## dried amorphous SiO2, with strained, exposed Si and 1.4 free OH per nm², O atom (bonded to C, and to Si of the surface) of intact adsorbed HCOOH, coverage 0.69 per nm²
r²SCAN on r²SCAN+rVV10 geometries results
remark: one small patch, and a learned potential made the glass; the surface is metastable, as it has a lower form; at best metastable, as a reacted form is lower; less sure, as electrons probably drifted into a level that the hole pulls down
Bader charge on core-ionised O, counting the hole's positive charge: -0.75 e
adsorbate Bader electron gain in the core-hole state (overstates charge transfer): 0.23